Ba₂SnPbO₆ in #12
functional: DFT (LDA)
effective mass of electrons: 0.48 m_0

MgHgS₂ in #166
functional: SCAN+rVV10
remark: doubtful
effective mass of electrons: 0.40 m_0

CsKLiInCl₆ in #156
functional: DFT (LDA)
effective mass of electrons: 0.59 m_0

H₂Sn₂SOI₂ in #8
functional: DFT (r2SCAN)
effective mass of electrons: 0.43 m_0

Ba₂LaBiO₆ in #148
functional: DFT (PBEsol)
effective mass of electrons: 0.53 m_0

Mg2CdZn2Se5 in I-4m2
functional: hybrid DFT (HSE06)
effective mass of electrons: 0.16 m_0

RbCs₂TeF in #123
functional: DFT (PBEsol)
effective mass of electrons: 0.28 m_0

RbTlHgS₂ in #13
functional: DFT (r2SCAN)
effective mass of electrons: 0.45 m_0

HgInAlTe₄ in #82
functional: hybrid DFT (HSE06)
effective mass of electrons: 0.14 m_0

KGaPH in P3m1
functional: DFT (PBEsol)
effective mass of electrons: 0.15 m_0

GaAlB₂AsP₃ in #6
functional: HLE17
effective mass of electrons: 0.37 m_0

RbZnInBr₆ in #149
functional: DFT (r2SCAN)
effective mass of electrons: 0.61 m_0

Cs₂AuCl in #225
functional: EV93
effective mass of electrons: 0.50 m_0

HfSeH2 in R-3m
functional: rVV10
effective mass of electrons: 0.47 m_0

AgGaC₄P₂N₂ in #35
functional: DFT (PBEsol)
effective mass of electrons: 1.65 m_0

SrGeBr6 in Fm-3m
functional: DFT (r2SCAN)
effective mass of electrons: 0.35 m_0

Cs2Sn2PSb in P3m1
functional: optB86b-vdW
effective mass of electrons: 0.38 m_0

Li₂YSbSe₄ in #10
functional: r2SCAN+D3(BJ)-ATM
remark: doubtful
effective mass of electrons: 0.34 m_0

Rb4BeP2 in R-3m
functional: r2SCAN+D3(BJ)-ATM
effective mass of electrons: 0.33 m_0

Ba2SbNbO6 in C2/m
functional: AM05
remark: doubtful
effective mass of electrons: 0.48 m_0

Fr₂CuAgS₄ in #38
functional: DFT (r2SCAN)
effective mass of electrons: 0.76 m_0

CsRbLi₂Zn₂O₄ in #21
functional: r2SCAN+D3(BJ)-ATM
effective mass of electrons: 0.35 m_0

PbBi₂SnO₆ in #146
functional: DFT (LDA)
effective mass of electrons: 0.79 m_0

Rb2TaSCl5 in I4mm
functional: DFT (PBEsol)
remark: doubtful
effective mass of electrons: 1.52 m_0